Calculated properties

DFT-r2SCAN run on P diffusion along the Σ3(111)[1-10] symmetric tilt GB in fcc Rh (remark: this method missed its lab check) finished: energy difference between substitutional P and the most stable state of P there = 0.00 eV, energy of the P–vacancy complex on Rh sites above the most stable P configuration there = 1.14 eV, energy of interstitial or interstitialcy P above the most favourable P configuration there = 1.09 eV